Simulation summary

1. Mg-Cu-Zn compound MgCuZn2 (I-4m2, #119), on the lattice of MgAgZn2: DFT (PBEsol) average distance from each atom to its closest neighbor 2.786 angstrom, average distance from the Cu site to its 12 nearest neighbors 2.821 angstrom
2. Cs2MoO2S2 (C2/c): SevenNet-l3i5 (machine-learned potential) V/N 31.7 Å³/atom
3. calcium zirconium tin nitride Ca2ZrSnN4 (P2/m, #10): vdW-DF-cx bulk modulus K 161 GPa
4. Al2 Ca3 Ga1 Nb1 O14 Si2 (C2, #5): DFT (PBEsol) one-third of the trace of the high-frequency dielectric tensor 3.489, directionally averaged long-wavelength refractive index 1.868
5. TaV2 Laves phase (Fd-3m, #227), -2% uniaxial strain along [110]: DFT (r2SCAN) ρ 10.52 g/cm³, average distance from each atom to its closest neighbor 2.627 angstrom, shortest V–neighbor distance in the first coordination shell 2.460 angstrom, first-shell V bond distance (max.) 2.537 angstrom, strain averaged over the two transverse directions 0.882 %
6. Zr2Ti2PbAs (I4mm), on the lattice of Zr2Ti2PbSb: DFT (r2SCAN) (remark: without LO-TO splitting) ω_max(Γ) 275 cm-1
7. Al4B2N4AsP (Cm): hybrid DFT (HSE06) calculated band gap 1.37 eV
8. CaAuAl (P4/nmm): DFT (PBEsol) bulk resistivity × MFP, c direction 37.66 10⁻¹⁶ Ω m²